Simulation summary

Formula; Space group; Method; Remark; Highest optical phonon frequency at Γ [cm-1]
Al1 In2 N6 Sc3; C2/m; GGA-PBE; without LO-TO splitting; 630